Simulation summary

Task: estimate the harmonic transition-state theory on rev-vdW-DF2 result for loss of one H from SiH2OC(CF3)(CHC(CF3)(O))* to form SiHOC(CF3)(CHC(CF3)(O))* and H* on rhodium (100) (remark: this method missed its lab check on barriers; the saddle is mainly another motion than the bond's breaking; further bonds break past the saddle).
Answer: base-10 logarithm of the forward reaction rate constant in s⁻¹ at 200 °C 12.5, base-10 logarithm of the forward reaction rate constant in s⁻¹ at 300 °C 12.5, base-10 logarithm of the forward reaction rate constant in s⁻¹ at 400 °C 12.5 and log10 of the reverse rate constant in s⁻¹ at 300 °C, per site at unit coverages 3.5

Q: What does harmonic transition-state theory on rev-vdW-DF2 give for H2O2* dissociation to 2 OH* on the Mo(110) surface covered with 12.5 CO per nm² (1.12 nm² cell) (remark: this method missed its lab check on clean surfaces' barriers; no saddle was found on the path)?
A: The base-10 logarithm of the forward reaction rate constant in s⁻¹ at 200 °C is 12.9, the base-10 logarithm of the forward reaction rate constant in s⁻¹ at 300 °C is 13.0, the base-10 logarithm of the forward reaction rate constant in s⁻¹ at 400 °C is 13.1 and the log10 of the reverse rate constant in s⁻¹ at 300 °C, per site at unit coverages is -29.0.

Task: estimate the harmonic transition-state theory on RPBE//rev-vdW-DF2 result for Nb(CH3)3Cl2* → Nb(CH2)(CH3)2Cl2* + H* on Si-terminated NbSi2(10-12) with 9.8 H nm⁻² preadsorbed (1.53 nm² cell) (remark: the layer rearranges into a higher form than its reference, and a lower one may exist; the surface itself rearranges; may be too fast, as any rise to the separated fragments isn't counted; the reactant is unbound in this method, so this means little).
Answer: base-10 logarithm of the forward reaction rate constant in s⁻¹ at 200 °C 8.3, base-10 logarithm of the forward reaction rate constant in s⁻¹ at 300 °C 9.2 and base-10 logarithm of the forward reaction rate constant in s⁻¹ at 400 °C 9.8

Q: What does harmonic transition-state theory on RPBE//rev-vdW-DF2 give for the reaction IrO(MeCp)* → IrO* + (MeCp)* on Ir(211) (remark: an adsorbate's ring lies on the surface, and has nearly left its metal)?
A: The base-10 logarithm of the forward reaction rate constant in s⁻¹ at 200 °C is 8.3, the base-10 logarithm of the forward reaction rate constant in s⁻¹ at 300 °C is 9.1 and the base-10 logarithm of the forward reaction rate constant in s⁻¹ at 400 °C is 9.7.

Task: estimate the harmonic transition-state theory on RPBE//rev-vdW-DF2 result for the reaction cyclo[C(CH3)(SiI3)CHCHCHCH]* → cyclo[C(CH3)(SiI2)CHCHCHCH]* + I* on Si-terminated HfSi(210) (axes b < c < a) (remark: an adsorbate has partly split; the barrier may be too low, as DFT didn't follow the whole path; it probably has a faster way to split).
Answer: base-10 logarithm of the forward reaction rate constant in s⁻¹ at 200 °C 12.6, base-10 logarithm of the forward reaction rate constant in s⁻¹ at 300 °C 12.6 and base-10 logarithm of the forward reaction rate constant in s⁻¹ at 400 °C 12.5

Q: What does harmonic transition-state theory on rev-vdW-DF2 give for the surface step SiI3OCH(CH3)2* → CH3CH(CH3)O* + SiI3* on silicon/titanium-terminated C54-TiSi2(131), cell axes a < b < c (remark: this method missed its lab check on barriers; an adsorbate has partly split; it probably has a faster way to split)?
A: The base-10 logarithm of the forward reaction rate constant in s⁻¹ at 200 °C is 8.4, the base-10 logarithm of the forward reaction rate constant in s⁻¹ at 300 °C is 9.2 and the base-10 logarithm of the forward reaction rate constant in s⁻¹ at 400 °C is 9.8.

Task: estimate the harmonic transition-state theory on optB88-vdW//rev-vdW-DF2 result for CH3OH* → CH3* + OH* on CO-precovered Ru(0001) (5.9 CO/nm²) (1.02 nm² cell) (remark: the same calculation in rev-vdW-DF2 missed its lab check on clean surfaces' barriers).
Answer: base-10 logarithm of the forward reaction rate constant in s⁻¹ at 200 °C -4.5, base-10 logarithm of the forward reaction rate constant in s⁻¹ at 300 °C -1.3, base-10 logarithm of the forward reaction rate constant in s⁻¹ at 400 °C 0.9, log10 of the reverse rate constant in s⁻¹ at 300 °C, per site at unit coverages -7.8 and log10 of the reactive sticking probability at 300 °C, assuming no blocking by the layer -9.4

Q: What does harmonic transition-state theory on optB88-vdW//rev-vdW-DF2 give for CH3NH2(a) → CH2NH2(a) + H(a) on RuAl(110)-Al/Ru (remark: the same calculation in rev-vdW-DF2 missed its lab check on barriers)?
A: The base-10 logarithm of the forward reaction rate constant in s⁻¹ at 200 °C is 5.4, the base-10 logarithm of the forward reaction rate constant in s⁻¹ at 300 °C is 6.6, the base-10 logarithm of the forward reaction rate constant in s⁻¹ at 400 °C is 7.5, the log10 of the reverse rate constant in s⁻¹ at 300 °C, per site at unit coverages is 5.3 and the log10 of the reactive sticking probability at 300 °C is -0.2.